According to mBEEF, Rh substituting for Co in Nb3Co (Pm-3n) (1 in 8) (remark: doubtful: it includes the strain energy of another functional's geometry) has a substitution energy of -1.2 eV.

According to HSEsol, the neutral point defect Va_Co in a sheet of AgCoCl₃ (periodic cell with 20 atoms) (remark: not the ground state) has a theoretical widest gap near the Fermi level of 2.304 eV, a theoretical gap between filled and empty levels of 0.314 eV, a net spin moment of the cell of 11 μB and a largest spin moment on one atom of 2.735 μB.